Simulation summary

We ran MACE-MPA-0 (machine-learned potential) on Hf2FeCu [P4/mmm, no. 123] (remark: without LO-TO splitting) and found that its highest optical phonon frequency at Γ is 138 cm⁻¹.
When Sc3SbIn2F14 [Imm2, no. 44] is calculated with PET-MAD-S 1.6 (machine-learned potential) (remark: without LO-TO splitting), the highest optical phonon frequency at Γ is 565 cm⁻¹.
We ran SevenNet-0 (machine-learned potential) on Mg2Zr2Sc [I4/mmm, no. 139] (remark: doubtful: it relaxed to a cell whose proportions differ from the given one's by over 8%; without LO-TO splitting) and found that its highest optical phonon frequency at Γ is 206 cm⁻¹.
When CaHg3STe3 [Amm2, no. 38] is calculated with N12 (remark: without LO-TO splitting), the highest optical phonon frequency at Γ is 219 cm⁻¹.
We ran r²SCAN+D3(BJ) on C4H12F4O2Se2Sn2 [P-1, no. 2] (at 8 GPa) (remark: without LO-TO splitting) and found that its highest optical phonon frequency at Γ is 3258 cm⁻¹.
We ran PET-MAD-S 1.6 (machine-learned potential) on Pb2Sn2SeS3 [I4/mmm] (remark: without LO-TO splitting) and found that its highest optical phonon frequency at Γ is 201 cm⁻¹.
When LaNiO2 [R-3m] is calculated with MACE-MPA-0 (machine-learned potential) (remark: without LO-TO splitting), the highest optical phonon frequency at Γ is 644 cm⁻¹.
We ran r2SCAN meta-GGA on SrPdP [P6_3/mmc, no. 194] (remark: without LO-TO splitting) and found that its highest optical phonon frequency at Γ is 304 cm⁻¹.
When NpAl3 [Pm-3m, no. 221] is calculated with DFT (PBEsol) (remark: not the ground state; without LO-TO splitting), the highest optical phonon frequency at Γ is 279 cm⁻¹.
We ran PET-OMat-S+D3(BJ) (machine-learned potential) on Ba3As2Sb [P-62m, no. 189] (remark: without LO-TO splitting) and found that its highest optical phonon frequency at Γ is 187 cm⁻¹.
When Co4VGe [Pmc2_1, no. 26] is calculated with PET-OMat-S (machine-learned potential) (remark: without LO-TO splitting), the highest optical phonon frequency at Γ is 284 cm⁻¹.
When Pb2SbTaO6 [R-3] (at 6 GPa) is calculated with DFT (PBEsol) (remark: without LO-TO splitting), the highest optical phonon frequency at Γ is 762 cm⁻¹.
We ran HISS on LaPt3Ge [P4mm, no. 99] (remark: without LO-TO splitting) and found that its highest optical phonon frequency at Γ is 289 cm⁻¹.
We ran HSE06 hybrid DFT on Nb2CoSb [P2_1/m, no. 11] (remark: doubtful; without LO-TO splitting) and found that its highest optical phonon frequency at Γ is 273 cm⁻¹.
We ran PET-OMAD-S (machine-learned potential) on ordered Sr2Cu3Al0.5Ga0.5 [Fmm2, no. 42] (remark: without LO-TO splitting) and found that its highest optical phonon frequency at Γ is 280 cm⁻¹.
We ran MACE-MPA-0 (machine-learned potential) on NbCoNi [Cmcm, no. 63] (remark: without LO-TO splitting) and found that its highest optical phonon frequency at Γ is 275 cm⁻¹.
When FeW3 [Fm-3m] is calculated with r2SCAN meta-GGA (remark: without LO-TO splitting), the highest optical phonon frequency at Γ is 213 cm⁻¹.
We ran DFT (PBEsol) on Sr2CaSnO [P4/mmm, no. 123] (remark: without LO-TO splitting) and found that its highest optical phonon frequency at Γ is 281 cm⁻¹.
We ran PET-OMat-S (machine-learned potential) on HfZrCN [P4mm] (remark: without LO-TO splitting) and found that its highest optical phonon frequency at Γ is 578 cm⁻¹.
We ran DFT (PBEsol) on NbCoSi [R-3m] (remark: without LO-TO splitting) and found that its highest optical phonon frequency at Γ is 351 cm⁻¹.
When In2Fe2SbTe3 [Imm2] is calculated with PET-OMat-S (machine-learned potential) (remark: without LO-TO splitting), the highest optical phonon frequency at Γ is 202 cm⁻¹.
We ran PET-OMAD-S (machine-learned potential) on ZrNbW [Imma, no. 74] (remark: without LO-TO splitting) and found that its highest optical phonon frequency at Γ is 285 cm⁻¹.
We ran MACE-MPA-0 (machine-learned potential) on Ge7Si6C [R3m, no. 160] (remark: without LO-TO splitting) and found that its highest optical phonon frequency at Γ is 612 cm⁻¹.
We ran SevenNet-0 (machine-learned potential) on NbCo2Pt [P4/mmm] (remark: without LO-TO splitting) and found that its highest optical phonon frequency at Γ is 210 cm⁻¹.
We ran r2SCAN meta-GGA on Y2OsNiGe4 [Amm2, no. 38] (remark: without LO-TO splitting) and found that its highest optical phonon frequency at Γ is 292 cm⁻¹.
We ran DFT (PBEsol) on LiNbRhGa [F-43m, no. 216] (remark: without LO-TO splitting) and found that its highest optical phonon frequency at Γ is 437 cm⁻¹.
We ran EAM (force field) on Ag2CuAl [P4/mmm, no. 123] (remark: without LO-TO splitting) and found that its highest optical phonon frequency at Γ is 273 cm⁻¹.
When Pb5GeSe3S3 [P4/mmm] is calculated with DFT (PBEsol) (remark: without LO-TO splitting), the highest optical phonon frequency at Γ is 186 cm⁻¹.
We ran rVV10 on MnGeF4 [R-3m, no. 166] (remark: without LO-TO splitting) and found that its highest optical phonon frequency at Γ is 332 cm⁻¹.
When Sn5C4O [Immm, no. 71] is calculated with DFT (PBEsol) (remark: without LO-TO splitting), the highest optical phonon frequency at Γ is 496 cm⁻¹.
When Sr2Pd4ZnPb3 [P-4m2, no. 115] is calculated with HSE06 hybrid DFT (remark: without LO-TO splitting), the highest optical phonon frequency at Γ is 172 cm⁻¹.
When Ag2ZrCl6 [R-3] is calculated with DFT-LDA (remark: without LO-TO splitting), the highest optical phonon frequency at Γ is 334 cm⁻¹.